Calculated properties

CuAl$_3$As$_2$Te$_2$ (001) (P-4m2, tetragonal) by r²SCAN -> surface energy σ 0.4 J/m2
Hf$_3$O (11-23) (R-3c, rhombohedral) by r²SCAN -> surface energy σ 2.0 J/m2